Formula	System	Method	Remark	Oxygen-17 quadrupolar coupling C_Q [MHz]
amorphous InGaZnO4	O atom (bonded to 1 In, 1 Ga and 2 Zn; 2.82 Å from the defect) at an O vacancy (charge +2; the missing O was bonded to 2 In and 2 Ga; nearest metals Ga at 2.2 Å, In at 2.3 Å, Ga at 2.3 Å, In at 2.7 Å and Zn at 3.0 Å)	LAK on r2SCAN geometries	such values missed their lab check; a learned potential made the glass; includes a lasting rearrangement of the glass	2.12